harmonic transition-state theory on optB88-vdW//rev-vdW-DF2 run on cyclo[CCHCH(O)CHCH]* + O* → cyclo[CCCHCH(O)CH]* + OH* on Ir(100) (remark: the same calculation in rev-vdW-DF2 missed its lab check on barriers) finished: 200 °C forward rate constant per site at unit coverages, log10(k/s⁻¹) = 0.9, 300 °C forward rate constant per site at unit coverages, log10(k/s⁻¹) = 3.0, 400 °C forward rate constant per site at unit coverages, log10(k/s⁻¹) = 4.5, lg(k_rev/s⁻¹) at 300 °C, site-normalised, unit coverages = 2.4
harmonic transition-state theory on RPBE//rev-vdW-DF2 run on Al(CH3CH(CH2)CH3)3Cl* → Al(CH3CH(CH2)CH3)3* + Cl* on the Al/Ir-terminated IrAl(110) surface (remark: a bond is so stretched that an adsorbate may be little more than its pieces; the saddle has no imaginary mode on a rigid slab; the barrier may be too low, as DFT didn't follow the whole path) finished: decadic logarithm of the forward rate coefficient in s⁻¹ at 200 °C = 9.1, decadic logarithm of the forward rate coefficient in s⁻¹ at 300 °C = 9.8, decadic logarithm of the forward rate coefficient in s⁻¹ at 400 °C = 10.3
harmonic transition-state theory on RPBE//rev-vdW-DF2 run on decomposition of adsorbed RuH2(PF3)4 to adsorbed RuH2(PF3)3 and adsorbed PF3 on Al/Ru-terminated RuAl(110) (remark: a pose with a barely broken bond is lower; only an estimate, as no saddle converged; the reactant is unbound in this method, so this means little) finished: decadic logarithm of the forward rate coefficient in s⁻¹ at 200 °C = 6.8, decadic logarithm of the forward rate coefficient in s⁻¹ at 300 °C = 7.8, decadic logarithm of the forward rate coefficient in s⁻¹ at 400 °C = 8.5
harmonic transition-state theory on r2SCAN+rVV10//rev-vdW-DF2 run on elementary step Ta(CH3O)5(NH2)* → Ta(CH3O)5(NH)* + H* on the N-terminated (10-11) surface of ε-phase TaN (remark: the same calculation in rev-vdW-DF2 missed its lab check on barriers) finished: decadic logarithm of the forward rate coefficient in s⁻¹ at 200 °C = 0.8, decadic logarithm of the forward rate coefficient in s⁻¹ at 300 °C = 2.9, decadic logarithm of the forward rate coefficient in s⁻¹ at 400 °C = 4.4, lg(k_rev/s⁻¹) at 300 °C, site-normalised, unit coverages = -14.7